Simulation summary

m-hafnium oxide, Ba–N defect pair (BaHf–NO), +3 charge state, on the oxygen site with 3 hafnium neighbors between 2.04 and 2.14 Å; r2SCAN (remark: such values missed their lab check); initial-state O 1s core-level shift ΔEB with respect to the perfect crystal for the atom at 5.6 Å from the defect centre: 1.09 eV
beta-Ga2O3 (space group C2/m), Li on Ga's site next to N on O's site, charge +3, on the O site with 3 Ga at 1.84 to 1.94 Å and the Ga site with 4 O at 1.84 to 1.87 Å; r2SCAN (remark: such values missed their lab check); initial-state O 1s core-level shift ΔEB with respect to the perfect crystal for the atom at 1.4 Å from the defect centre: 3.85 eV; initial-state O 1s core-level shift ΔEB with respect to the perfect crystal for the atom at 1.8 Å from the defect centre: 3.58 eV; initial-state O 1s core-level shift ΔEB with respect to the perfect crystal for the atom at 2.2 Å from the defect centre: -0.62 eV; initial-state O 1s core-level shift ΔEB with respect to the perfect crystal for the atom at 2.7 Å from the defect centre: 1.24 eV; initial-state O 1s core-level shift ΔEB with respect to the perfect crystal for the atom at 2.9 Å from the defect centre: 1.20 eV; initial-state O 1s core-level shift ΔEB with respect to the perfect crystal for the atom at 3.2 Å from the defect centre: 1.08 eV